- LN-type zinc metatitanate, ε_biax = +3% in the (0001) plane, all other strains zero: r2SCAN meta-GGA ε(0) 41.7 [experimental value: unstrained ZnTiO3 (R-3): static permittivity 21 (ceramic, microwave frequency)]
- Cd2YBiO6 (R3): DFT (PBEsol) (remark: doubtful) ε(0) 17.1